Simulation summary

| compound | system | method | remark | result |
|---|---|---|---|---|
| amorphous ternary oxide containing indium and zinc in a mole ratio of 1 to 1 | In atom (neighbours O at 2.06, 2.14, 2.21, 2.25 and 2.26 Å; nearest metal Zn at 3.01 Å; 3.97 Å from the defect) at an O vacancy with one H 2.7 Å away (charge 0; as H on metal; the missing O was bonded to 2 In and 1 Zn; the metals nearest to the vacant site are In at 1.7 Å, Zn at 2.1 Å, In at 2.2 Å, In at 3.1 Å and Zn at 3.7 Å) | LAK on r²SCAN geometries | not checked against measurements; a learned potential made the glass; the isotropic part lacks core polarization; this form is never the stable one in HSE06 | isotropic hyperfine interaction with the indium-115 nucleus 38.2 MHz; ¹¹⁵In hyperfine interaction along the principal axis of weakest coupling 36.0 MHz; principal value of A(¹¹⁵In) with the second-largest magnitude 36.3 MHz; largest-magnitude principal value of the ¹¹⁵In hyperfine tensor 42.4 MHz |
| hydrogen interstitial defect in amorphous In-Ga-Sn oxide of metal composition In:Ga:Sn = 4:1:1 | - | HSE06 (relaxed in HSE06) | a learned potential made the glass; not checked against measurements | standard deviation over sites of the lowest single-hop barrier for proton transfer to another O, charge +1 0.32 eV |
| gas-phase protonolysis Ir(hfac)(CO)₂ + HCl → IrCl(CO)₂ + Hhfac | Hhfac: hexafluoroacetylacetone (enol), hfac: hexafluoroacetylacetonate | ωB97M-V//ωB97X-D3(BJ) | - | Eckart tunneling coefficient of the highest-lying transition state at 100 °C 1; Eckart tunneling coefficient of the highest-lying transition state at 200 °C 1; Eckart tunneling coefficient of the highest-lying transition state at 300 °C 1; Eckart tunneling coefficient of the highest-lying transition state at 400 °C 1 |
| α-cristobalite SiO₂(101) with 4.9 single Si-OH groups per nm² | reaction O-Mn(C5H5)* + HCOOH → O-Mn(O2CH)* + CpH (co-reactant's ligand exchange; following O-H* + MnCp2 → O-Mn(C5H5)* + CpH; the grafted Mn is bonded to one O and one OH of the surface), 1.63 nm² simulation cell | transition-state theory on RPBE//r²SCAN+rVV10 | r2SCAN+rVV10 missed its lab check on barriers; the reference surface isn't in its lowest form; the reference surface relaxed to a lower form; the surface rearranged as it relaxed | lg(r/s⁻¹) per free surface site, gas → TS, 1 Torr, 300 °C 1.7; lg(r/s⁻¹) per free surface site, gas → TS, 1 Torr, 400 °C 1.6; base-10 logarithm of the rate constant (s⁻¹) at 100 °C, with the adsorbed state as the initial state 11.9 |